Calculated properties

We ran DFT-PBEsol on Cr₃H₄Mo in #194 and found that its modulus of elasticity in shear is 162 GPa and its Young modulus is 404 GPa.
We ran DFT-r2SCAN on BiKO₆Tc₂ in #146 and found that its modulus of elasticity in shear is 74 GPa and its Young modulus is 187 GPa.
When FeO₄Ru in #30 is calculated with DFT-r2SCAN, the modulus of elasticity in shear is 97 GPa and the Young modulus is 253 GPa.
We ran r2SCAN+U on BCr₃O₆ in #62 and found that its modulus of elasticity in shear is 123 GPa and its Young modulus is 311 GPa.
When C₁₄LiS₄TiV in #1 is calculated with DFT-r2SCAN, the modulus of elasticity in shear is 63 GPa and the Young modulus is 153 GPa.
When ThC (thorium monocarbide) in #194 is calculated with DFT-r2SCAN, the modulus of elasticity in shear is 62 GPa and the Young modulus is 163 GPa.
When GdTi4Fe5 in P4/mmm is calculated with DFT-r2SCAN, the modulus of elasticity in shear is 32 GPa and the Young modulus is 87 GPa.
We ran DFT-r2SCAN on As₂Rh₅Sr in #71 and found that its modulus of elasticity in shear is 64 GPa and its Young modulus is 170 GPa.
We ran r2SCAN+rVV10 on FPSi₃ in #36 and found that its modulus of elasticity in shear is 23 GPa and its Young modulus is 56 GPa.
We ran DFT-r2SCAN on CsV2CTe2 in P4/mmm and found that its modulus of elasticity in shear is 36 GPa and its Young modulus is 87 GPa.
When CoFe₄V in #123 is calculated with DFT-r2SCAN, the modulus of elasticity in shear is 95 GPa and the Young modulus is 240 GPa.
When CuLuO₃ in #36 is calculated with r2SCAN+U, the modulus of elasticity in shear is 72.5 GPa and the Young modulus is 189 GPa.
We ran DFT-r2SCAN on La3Pt2Au4 in P-62m and found that its modulus of elasticity in shear is 29 GPa and its Young modulus is 79 GPa.
When Co4ZnAl3 in Im-3m is calculated with DFT-r2SCAN, the modulus of elasticity in shear is 131 GPa and the Young modulus is 322 GPa.
We ran r2SCAN+U on VO(OH) in Pc and found that its modulus of elasticity in shear is 95 GPa and its Young modulus is 237 GPa.
We ran DFT-r2SCAN on CoCu₂Ni₂ in #166 and found that its modulus of elasticity in shear is 81 GPa and its Young modulus is 215 GPa.